- Sn3S2Se (P-3m1, no. 164), -0.5% [11-20] uniaxial strain: PET-MAD-S 1.6 (machine-learned potential) V/N 25.6 Å³/atom
- ordered PdVGe0.5Si1.5 (Pm, no. 6): GGA-PBE V/N 15.0 Å³/atom
- W3MoO12 (I4mm): PET-OMAD-S (machine-learned potential) V/N 13.9 Å³/atom
- Zr2Se3S (Cm), -0.5% biaxial strain in the (100) plane: PBE+D3(BJ) V/N 23.4 Å³/atom